DFT results

When ordered In0.2Ga0.8P0.4As0.6 in R3m ((0001) biaxial strain, ε∥ = +2.4%, ε⊥ = 0) is calculated with r²SCAN, the total energy per atom referenced to zero strain is 14.16 meV per atom and the mean in-plane normal stress in the tension-positive convention is 3.915 GPa.
When HfZr2Cu in P4/mmm is calculated with r²SCAN, the density of electronic states g(E) within roughly 0.4 eV on either side of the Fermi level is 0.854 states/eV per atom.
We ran GGA-PBEsol on Al4NP2Sb in P3m1 and found that its E_f is -0.3 eV/atom.
We ran HSE12s+SOC on BaAs3 in C2/m (+1.6% biaxial strain in the (001) plane, other dimensions held) (remark: doubtful) and found that its theoretical band gap Eg is 0.2 eV.
We ran r²SCAN on Al2B2P3As in P3m1 (shear strain of +4.5% between the [0001] and [11-20] directions) and found that its average distance from each atom to its closest neighbor is 2.123 Å, its shortest B nearest-neighbour distance is 1.986 Å and its distance from boron to the furthest atom in its first coordination sphere is 2.160 Å.
When CaSeO4 in I41/a is calculated with revTPSS (remark: doubtful: it includes the strain energy of another functional's geometry), the E_f is -1.6 eV/atom. Experiment gives CaSeO4 (phase not stated) a formation enthalpy of -1112.1 kJ/mol (powder, 298 K, solution calorimetry).
We ran DFT-LDA on gamma-TiCu in P4/nmm (+2.4% biaxial strain in the (100) plane) and found that its density of electronic states g(E) within roughly 0.2 eV on either side of the Fermi level is 0.585 states/eV per atom, its mean Fermi velocity ⟨vF⟩ is 4.148 10⁵ m/s, its total energy per atom referenced to zero strain is 8.844 meV per atom and its mean in-plane normal stress in the tension-positive convention is 4.546 GPa.
When Zn2Co2N in P4/mmm is calculated with PBEsol+SOC, the theoretical band gap Eg is 0.0 eV.
We ran r2SCAN+SOC on Zn3Cu in Pmmm and found that its density of electronic states g(E) within roughly 0.2 eV on either side of the Fermi level is 0.234 states/eV per atom and its mean Fermi velocity ⟨vF⟩ is 11.47 10⁵ m/s.
We ran HSE on Ta3W2Ti in Cmm2 and found that its theoretical band gap Eg is 0.0 eV.
When TaRu2 in P-6m2 is calculated with r²SCAN, the ρλ along the c-axis is 19.39 10⁻¹⁶ Ω m².
We ran HSEsol on HfAuCuZn in F-43m and found that its V/N is 16 Å³/atom.